Relaxed structures from a DFT study of the reaction S (adatom) + As (top layer) → S (top layer) + As (adatom) (incorporation of an adatom) on clean Si(001)-2×1, with its top layer of As

They can include metastable forms and reference structures, such as a clean host or a free molecule. Learned potentials proposed many of the starting structures, and made any amorphous part.

A slab (As16H32SSi96, net moment 2 μB), relaxed in r2SCAN+rVV10 with the first 64 atoms held:
145
Lattice="15.3748 0 0 0 15.3748 0 0 0 22.5" pbc="T T F"
H 1.922 0.789 6
H 5.766 0.789 6
H 9.609 0.789 6
H 13.453 0.789 6
H 1.922 3.055 6
H 5.766 3.055 6
H 9.609 3.055 6
H 13.453 3.055 6
H 1.922 4.633 6
H 5.766 4.633 6
H 9.609 4.633 6
H 13.453 4.633 6
H 1.922 6.899 6
H 5.766 6.899 6
H 9.609 6.899 6
H 13.453 6.899 6
H 1.922 8.476 6
H 5.766 8.476 6
H 9.609 8.476 6
H 13.453 8.476 6
H 1.922 10.742 6
H 5.766 10.742 6
H 9.609 10.742 6
H 13.453 10.742 6
H 1.922 12.32 6
H 5.766 12.32 6
H 9.609 12.32 6
H 13.453 12.32 6
H 1.922 14.586 6
H 5.766 14.586 6
H 9.609 14.586 6
H 13.453 14.586 6
Si 1.922 1.922 6.968
Si 5.766 1.922 6.968
Si 9.609 1.922 6.968
Si 13.453 1.922 6.968
Si 1.922 5.766 6.968
Si 5.766 5.766 6.968
Si 9.609 5.766 6.968
Si 13.453 5.766 6.968
Si 1.922 9.609 6.968
Si 5.766 9.609 6.968
Si 9.609 9.609 6.968
Si 13.453 9.609 6.968
Si 1.922 13.453 6.968
Si 5.766 13.453 6.968
Si 9.609 13.453 6.968
Si 13.453 13.453 6.968
Si 0 1.922 8.327
Si 3.844 1.922 8.327
Si 7.687 1.922 8.327
Si 11.531 1.922 8.327
Si 0 5.766 8.327
Si 3.844 5.766 8.327
Si 7.687 5.766 8.327
Si 11.531 5.766 8.327
Si 0 9.609 8.327
Si 3.844 9.609 8.327
Si 7.687 9.609 8.327
Si 11.531 9.609 8.327
Si 0 13.453 8.327
Si 3.844 13.453 8.327
Si 7.687 13.453 8.327
Si 11.531 13.453 8.327
Si 3.864 0.005 9.697
Si 7.671 0.005 9.698
Si 3.878 3.84 9.681
Si 7.665 3.85 9.7
Si 11.556 3.849 9.689
Si 15.344 3.84 9.668
Si 3.849 7.684 9.683
Si 7.672 7.683 9.695
Si 11.549 7.69 9.67
Si 15.367 7.691 9.67
Si 3.882 11.535 9.678
Si 7.654 11.526 9.696
Si 11.56 11.527 9.694
Si 15.337 11.535 9.675
Si 11.539 15.37 9.677
Si 15.359 15.369 9.672
Si 1.918 3.841 10.946
Si 1.921 11.532 10.932
Si 1.91 0.048 10.998
Si 9.616 0.051 11.014
Si 9.616 3.885 11.006
Si 1.911 7.631 11.005
Si 9.629 7.629 11.004
Si 13.46 7.755 11.045
Si 9.607 11.493 10.986
Si 5.761 3.834 11.124
Si 13.463 3.824 11.094
Si 5.749 7.726 11.086
Si 5.757 11.548 11.14
Si 13.46 11.543 11.127
Si 13.45 15.3 11.054
Si 5.769 15.352 11.119
Si 1.915 9.603 12.231
Si 9.606 13.45 12.249
Si 1.915 13.458 12.233
Si 1.885 1.99 12.337
Si 1.897 5.685 12.348
Si 9.625 9.542 12.306
Si 13.456 1.818 12.399
Si 9.648 2.003 12.358
Si 5.728 5.813 12.444
Si 9.651 5.751 12.432
Si 13.486 5.836 12.358
Si 5.768 1.881 12.508
Si 5.725 9.626 12.53
Si 13.476 9.632 12.516
Si 13.449 13.445 12.553
Si 5.761 13.457 12.573
Si 0.003 1.919 13.739
Si 11.541 1.926 13.749
Si 0.006 5.757 13.732
Si 7.688 5.869 13.737
Si 7.78 9.536 13.73
Si 0.159 9.606 13.733
Si 3.659 9.608 13.748
Si 0.159 13.455 13.741
Si 3.74 1.913 13.752
Si 7.786 1.951 13.77
Si 3.756 5.785 13.751
Si 11.627 5.789 13.767
Si 11.448 9.569 13.768
Si 7.854 13.437 13.765
Si 11.366 13.442 13.751
Si 3.663 13.459 13.751
S 7.77 7.701 14.979
As 14.781 3.84 15.141
As 0.593 7.671 15.148
As 0.605 0.013 15.161
As 3.174 0.01 15.175
As 8.357 0.017 15.187
As 10.924 0.011 15.166
As 12.177 3.841 15.15
As 3.626 3.853 15.2
As 7.864 3.936 15.214
As 3.175 7.684 15.168
As 11.596 7.68 15.235
As 0.629 11.529 15.167
As 3.184 11.533 15.174
As 8.336 11.464 15.174
As 10.895 11.502 15.172
As 5.751 3.292 16.265

A slab (As16H32SSi96), relaxed in r2SCAN+rVV10 with the first 64 atoms held:
145
Lattice="15.3748 0 0 0 15.3748 0 0 0 22.5" pbc="T T F"
H 1.922 0.789 6
H 5.766 0.789 6
H 9.609 0.789 6
H 13.453 0.789 6
H 1.922 3.055 6
H 5.766 3.055 6
H 9.609 3.055 6
H 13.453 3.055 6
H 1.922 4.633 6
H 5.766 4.633 6
H 9.609 4.633 6
H 13.453 4.633 6
H 1.922 6.899 6
H 5.766 6.899 6
H 9.609 6.899 6
H 13.453 6.899 6
H 1.922 8.476 6
H 5.766 8.476 6
H 9.609 8.476 6
H 13.453 8.476 6
H 1.922 10.742 6
H 5.766 10.742 6
H 9.609 10.742 6
H 13.453 10.742 6
H 1.922 12.32 6
H 5.766 12.32 6
H 9.609 12.32 6
H 13.453 12.32 6
H 1.922 14.586 6
H 5.766 14.586 6
H 9.609 14.586 6
H 13.453 14.586 6
Si 1.922 1.922 6.968
Si 5.766 1.922 6.968
Si 9.609 1.922 6.968
Si 13.453 1.922 6.968
Si 1.922 5.766 6.968
Si 5.766 5.766 6.968
Si 9.609 5.766 6.968
Si 13.453 5.766 6.968
Si 1.922 9.609 6.968
Si 5.766 9.609 6.968
Si 9.609 9.609 6.968
Si 13.453 9.609 6.968
Si 1.922 13.453 6.968
Si 5.766 13.453 6.968
Si 9.609 13.453 6.968
Si 13.453 13.453 6.968
Si 0 1.922 8.327
Si 3.844 1.922 8.327
Si 7.687 1.922 8.327
Si 11.531 1.922 8.327
Si 0 5.766 8.327
Si 3.844 5.766 8.327
Si 7.687 5.766 8.327
Si 11.531 5.766 8.327
Si 0 9.609 8.327
Si 3.844 9.609 8.327
Si 7.687 9.609 8.327
Si 11.531 9.609 8.327
Si 0 13.453 8.327
Si 3.844 13.453 8.327
Si 7.687 13.453 8.327
Si 11.531 13.453 8.327
Si 3.888 -0.001 9.682
Si 7.645 0 9.681
Si 11.562 0.001 9.684
Si 11.533 3.839 9.674
Si 15.348 3.836 9.665
Si 3.858 3.852 9.7
Si 7.652 3.855 9.706
Si 3.878 7.687 9.691
Si 7.643 7.686 9.696
Si 11.584 7.686 9.668
Si 15.352 7.689 9.688
Si 0.007 11.529 9.681
Si 3.868 11.523 9.698
Si 7.69 11.532 9.683
Si 11.556 11.535 9.673
Si 15.312 15.373 9.67
Si 9.6 0.005 10.946
Si 9.629 7.689 10.927
Si 1.903 15.359 10.9
Si 1.895 3.879 10.985
Si 9.607 3.9 11.003
Si 1.929 7.676 10.979
Si 1.931 11.44 11.028
Si 9.632 11.484 11
Si 5.773 0.01 11.149
Si 13.438 -0.001 11.143
Si 13.443 3.77 11.051
Si 5.749 3.855 11.147
Si 13.461 7.681 11.118
Si 5.794 11.578 11.088
Si 13.466 11.594 11.053
Si 5.749 7.697 11.157
Si 1.889 1.901 12.201
Si 9.596 1.938 12.244
Si 1.897 13.44 12.206
Si 9.605 13.446 12.242
Si 1.857 5.802 12.343
Si 9.643 5.853 12.331
Si 9.686 9.531 12.323
Si 13.443 5.66 12.403
Si 1.944 9.5 12.417
Si 13.481 9.699 12.402
Si 13.437 1.914 12.549
Si 5.815 9.69 12.478
Si 13.441 13.456 12.543
Si 5.761 1.93 12.562
Si 5.711 5.761 12.578
Si 5.771 13.46 12.559
Si 0.147 1.906 13.729
Si 3.649 1.852 13.694
Si 11.356 1.935 13.746
Si 11.523 5.776 13.74
Si 7.792 5.864 13.746
Si 7.837 9.542 13.727
Si 11.558 9.603 13.74
Si 11.364 13.447 13.744
Si 0.147 13.452 13.722
Si 3.654 13.515 13.703
Si 7.847 1.96 13.763
Si 3.64 5.656 13.828
Si 15.359 5.741 13.75
Si 0.019 9.589 13.758
Si 3.845 9.772 13.787
Si 7.857 13.427 13.76
S 7.845 7.712 14.978
As 3.156 3.69 15.142
As 12.152 7.685 15.142
As 0.579 11.537 15.149
As 3.129 11.657 15.141
As 8.337 0.004 15.182
As 10.889 0.004 15.171
As 0.585 3.814 15.167
As 8.348 3.927 15.176
As 10.912 3.878 15.164
As 14.765 7.667 15.155
As 8.367 11.461 15.171
As 10.932 11.505 15.16
As 0.625 15.363 15.161
As 3.185 15.371 15.153
As 3.233 6.755 15.91
As 4.205 8.801 15.916

A slab (As16H32SSi96), relaxed in r2SCAN+rVV10 with the first 64 atoms held:
145
Lattice="15.3748 0 0 0 15.3748 0 0 0 22.5" pbc="T T F"
H 1.922 0.789 6
H 5.766 0.789 6
H 9.609 0.789 6
H 13.453 0.789 6
H 1.922 3.055 6
H 5.766 3.055 6
H 9.609 3.055 6
H 13.453 3.055 6
H 1.922 4.633 6
H 5.766 4.633 6
H 9.609 4.633 6
H 13.453 4.633 6
H 1.922 6.899 6
H 5.766 6.899 6
H 9.609 6.899 6
H 13.453 6.899 6
H 1.922 8.476 6
H 5.766 8.476 6
H 9.609 8.476 6
H 13.453 8.476 6
H 1.922 10.742 6
H 5.766 10.742 6
H 9.609 10.742 6
H 13.453 10.742 6
H 1.922 12.32 6
H 5.766 12.32 6
H 9.609 12.32 6
H 13.453 12.32 6
H 1.922 14.586 6
H 5.766 14.586 6
H 9.609 14.586 6
H 13.453 14.586 6
Si 1.922 1.922 6.968
Si 5.766 1.922 6.968
Si 9.609 1.922 6.968
Si 13.453 1.922 6.968
Si 1.922 5.766 6.968
Si 5.766 5.766 6.968
Si 9.609 5.766 6.968
Si 13.453 5.766 6.968
Si 1.922 9.609 6.968
Si 5.766 9.609 6.968
Si 9.609 9.609 6.968
Si 13.453 9.609 6.968
Si 1.922 13.453 6.968
Si 5.766 13.453 6.968
Si 9.609 13.453 6.968
Si 13.453 13.453 6.968
Si 0 1.922 8.327
Si 3.844 1.922 8.327
Si 7.687 1.922 8.327
Si 11.531 1.922 8.327
Si 0 5.766 8.327
Si 3.844 5.766 8.327
Si 7.687 5.766 8.327
Si 11.531 5.766 8.327
Si 0 9.609 8.327
Si 3.844 9.609 8.327
Si 7.687 9.609 8.327
Si 11.531 9.609 8.327
Si 0 13.453 8.327
Si 3.844 13.453 8.327
Si 7.687 13.453 8.327
Si 11.531 13.453 8.327
Si 3.883 0.002 9.677
Si 7.643 0 9.677
Si 11.591 -0.001 9.67
Si 15.337 -0.001 9.681
Si 3.91 3.849 9.69
Si 7.658 3.846 9.686
Si 11.596 3.84 9.675
Si 15.358 3.841 9.68
Si 3.898 7.687 9.695
Si 7.64 7.686 9.692
Si 11.562 7.691 9.698
Si 15.336 7.687 9.685
Si 3.847 11.545 9.657
Si 7.636 11.529 9.686
Si 11.535 11.518 9.706
Si 15.311 11.53 9.685
Si 1.924 0.005 10.934
Si 9.636 3.818 10.921
Si 1.946 3.853 10.94
Si 1.927 7.691 10.938
Si 1.899 11.536 10.932
Si 9.624 15.349 10.898
Si 9.594 7.679 10.965
Si 9.572 11.464 10.994
Si 5.758 0.019 11.136
Si 13.481 3.821 11.136
Si 5.714 11.592 11.085
Si 13.462 15.362 11.145
Si 5.794 3.879 11.171
Si 5.778 7.723 11.179
Si 13.453 7.679 11.151
Si 13.43 11.519 11.155
Si 1.937 1.928 12.231
Si 9.636 1.885 12.201
Si 9.686 5.734 12.224
Si 1.97 5.773 12.241
Si 1.888 9.616 12.231
Si 9.612 13.439 12.208
Si 1.916 13.458 12.228
Si 9.502 9.54 12.36
Si 13.521 5.738 12.541
Si 5.688 9.721 12.496
Si 5.753 13.48 12.546
Si 5.772 1.933 12.555
Si 13.475 1.905 12.56
Si 5.821 5.804 12.625
Si 13.424 9.595 12.577
Si 13.45 13.444 12.566
Si 0.188 1.925 13.746
Si 3.688 1.929 13.748
Si 7.876 1.854 13.699
Si 11.381 1.872 13.725
Si 11.459 5.684 13.733
Si 0.214 5.769 13.749
Si 3.647 9.636 13.729
Si 11.355 13.427 13.733
Si 0.165 13.457 13.744
Si 3.669 13.461 13.74
Si 7.856 13.513 13.705
Si 7.964 5.581 13.757
Si 3.715 5.786 13.776
Si 0.144 9.608 13.755
Si 11.332 9.568 13.787
Si 7.64 9.776 13.796
As 8.309 11.657 15.148
As 0.648 0.004 15.172
As 3.205 0.004 15.17
As 8.37 3.691 15.157
As 0.665 3.847 15.177
As 3.222 3.848 15.182
As 10.935 3.769 15.166
As 11.123 7.567 15.209
As 0.648 7.692 15.176
As 3.233 7.719 15.178
As 0.628 11.538 15.173
As 3.185 11.542 15.169
As 10.866 11.531 15.18
As 10.888 15.344 15.165
As 8.328 15.373 15.154
S 8.715 6.916 15.391
As 7.074 8.405 15.616

A slab (As16H32SSi96), relaxed in r2SCAN+rVV10 with the first 64 atoms held:
145
Lattice="15.3748 0 0 0 15.3748 0 0 0 22.5" pbc="T T F"
H 1.922 0.789 6
H 5.766 0.789 6
H 9.609 0.789 6
H 13.453 0.789 6
H 1.922 3.055 6
H 5.766 3.055 6
H 9.609 3.055 6
H 13.453 3.055 6
H 1.922 4.633 6
H 5.766 4.633 6
H 9.609 4.633 6
H 13.453 4.633 6
H 1.922 6.899 6
H 5.766 6.899 6
H 9.609 6.899 6
H 13.453 6.899 6
H 1.922 8.476 6
H 5.766 8.476 6
H 9.609 8.476 6
H 13.453 8.476 6
H 1.922 10.742 6
H 5.766 10.742 6
H 9.609 10.742 6
H 13.453 10.742 6
H 1.922 12.32 6
H 5.766 12.32 6
H 9.609 12.32 6
H 13.453 12.32 6
H 1.922 14.586 6
H 5.766 14.586 6
H 9.609 14.586 6
H 13.453 14.586 6
Si 1.922 1.922 6.968
Si 5.766 1.922 6.968
Si 9.609 1.922 6.968
Si 13.453 1.922 6.968
Si 1.922 5.766 6.968
Si 5.766 5.766 6.968
Si 9.609 5.766 6.968
Si 13.453 5.766 6.968
Si 1.922 9.609 6.968
Si 5.766 9.609 6.968
Si 9.609 9.609 6.968
Si 13.453 9.609 6.968
Si 1.922 13.453 6.968
Si 5.766 13.453 6.968
Si 9.609 13.453 6.968
Si 13.453 13.453 6.968
Si 0 1.922 8.327
Si 3.844 1.922 8.327
Si 7.687 1.922 8.327
Si 11.531 1.922 8.327
Si 0 5.766 8.327
Si 3.844 5.766 8.327
Si 7.687 5.766 8.327
Si 11.531 5.766 8.327
Si 0 9.609 8.327
Si 3.844 9.609 8.327
Si 7.687 9.609 8.327
Si 11.531 9.609 8.327
Si 0 13.453 8.327
Si 3.844 13.453 8.327
Si 7.687 13.453 8.327
Si 11.531 13.453 8.327
Si 3.887 0 9.686
Si 7.645 0 9.688
Si 11.568 0 9.69
Si 15.327 0 9.685
Si 3.879 3.84 9.675
Si 7.658 3.849 9.693
Si 11.564 3.847 9.693
Si 15.338 3.838 9.673
Si 3.878 7.687 9.675
Si 7.648 7.687 9.684
Si 11.584 7.687 9.682
Si 15.333 7.687 9.68
Si 3.88 11.535 9.675
Si 7.658 11.526 9.693
Si 11.564 11.527 9.693
Si 15.338 11.536 9.673
Si 1.919 0 10.931
Si 1.921 3.842 10.931
Si 1.92 7.687 10.933
Si 9.619 7.687 10.931
Si 1.921 11.533 10.931
Si 9.604 0 10.952
Si 9.61 3.875 10.982
Si 9.61 11.499 10.982
Si 5.757 3.827 11.129
Si 13.465 3.829 11.128
Si 5.754 7.688 11.13
Si 13.463 7.687 11.149
Si 5.757 11.549 11.129
Si 13.466 11.546 11.127
Si 5.766 0 11.156
Si 13.448 0 11.157
Si 1.918 1.921 12.228
Si 1.92 5.764 12.226
Si 1.92 9.611 12.226
Si 1.918 13.454 12.228
Si 9.603 1.932 12.251
Si 9.648 5.818 12.296
Si 9.649 9.557 12.296
Si 9.603 13.443 12.251
Si 5.722 5.75 12.52
Si 13.477 5.737 12.53
Si 5.722 9.625 12.52
Si 13.477 9.639 12.529
Si 5.762 1.924 12.571
Si 13.448 1.925 12.568
Si 13.448 13.45 12.569
Si 5.762 13.451 12.571
Si 0.167 1.923 13.743
Si 3.667 1.922 13.743
Si 0.17 5.763 13.736
Si 3.664 5.763 13.743
Si 7.791 5.759 13.695
Si 0.17 9.612 13.736
Si 3.664 9.611 13.743
Si 7.791 9.616 13.695
Si 0.167 13.452 13.742
Si 3.668 13.452 13.743
Si 11.359 1.939 13.761
Si 7.847 1.951 13.764
Si 11.452 5.777 13.778
Si 11.453 9.597 13.778
Si 7.847 13.424 13.764
Si 11.359 13.434 13.762
S 7.748 7.689 14.926
As 0.64 0 15.169
As 3.197 0 15.17
As 8.33 0 15.185
As 10.883 0 15.176
As 0.641 3.846 15.168
As 3.198 3.843 15.171
As 8.337 3.914 15.201
As 10.885 3.872 15.194
As 0.633 7.688 15.162
As 3.199 7.687 15.166
As 11.589 7.687 15.224
As 0.641 11.53 15.168
As 3.198 11.532 15.171
As 8.336 11.461 15.201
As 10.884 11.501 15.195
As 9.502 7.695 16.416
